Calculated properties

[DFT-LDA] 2H-WSSe, 2D form, number of layers: 1 (remark: doubtful): hole eff. mass (directional harmonic avg.) = 2.716 m₀
[DFT (PBE)] MgSnN2 (magnesium tin nitride) in P-6m2, C atom occupying a N lattice site (C_N) (next to 3 Mg and 2 Sn), 1 out of 16: energy of substitution = 3.85 eV
[DFT (PBEsol)] CsCNO in Pnma, (100) face, 11.7 Å thick film: electron affinity χ = 1.45 eV
[vdW-DF-C09] rock-salt TiN in Fm-3m, (001) surface, 10.5 Å film: E_vac − EF = 2.94 eV; vs experiment: TiN (Fm-3m): work function = 4.6 eV
[PW91] Ti2CN in P4/mmm, (110) face, 6.4 Å thick film: density of states within about 0.2 eV of the Fermi energy = 0.317 states/eV per atom
[PW91] ordered TiSi0.5Ge0.5 in C2/m, (010) face, 3.6 Å thick film (remark: doubtful: it includes the strain energy of another functional's geometry): surface energy γ = 1.50 J m-2
[GFN1-xTB (tight binding)] ordered Sn0.25Si0.75 in P3m1: atomic volume = 24.1 A^3/atom
[r2SCAN meta-GGA] GdPd2P2 in I4/mmm, (100) face, 4.1 Å thick film: E_vac − EF = 3.98 eV
[MACE-MPA-0+D3(BJ) (machine-learned potential)] ordered Ba0.5Sr0.5ZrO3 in I-42m, Ta atom occupying a Zr lattice site (Ta_Zr), 1 out of 8: energy of substitution = 1.07 eV
[DFT-LDA] ordered Ga0.6Al0.4P0.6As0.4 in R3m, (11-20) face, 7.8 Å thick film: average nearest-neighbor distance ⟨dNN⟩ = 2.345 Å, slab thickness d between the centres of the outermost atoms = 6.563 Å, shortest interatomic distance = 2.299 Å
[LAK] Mg3ZnTe2Se2 in Cmmm: computed band gap = 0.25 eV
[DFT (PBE)] TiW2 in Fmmm: density of states within about 0.2 eV of the Fermi energy = 1.006 states/eV per atom, Fermi-surface average of vF = 4.438 10⁵ m/s
[DFT (PBEsol)] ordered In0.5Ga0.5As0.5Sb0.5 in R3m: atomic volume = 28.6 A^3/atom
[WC] CrCl3 (chromic chloride), 2D form: total magnetic moment per atom = 0.75 μB per atom
[r2SCAN+rVV10] ordered Cd0.4Hg0.2Zn0.4S in R3m, (11-20) face, 4.0 Å thick film: ionization potential = 6.18 eV
[HSE06@PBE] ordered GaSe0.5S0.5, neutral Se-on-Ga antisite (Se_Ga) (next to 1 Ga, 1 S and 2 Se) in a sheet, periodic cell with 36 atoms: computed largest Eg near the Fermi energy = 0.997 eV, computed electronic gap between occupied and empty levels = 0.777 eV, total magnetic moment per cell = 1 μB, largest on-site spin moment = 0.229 μB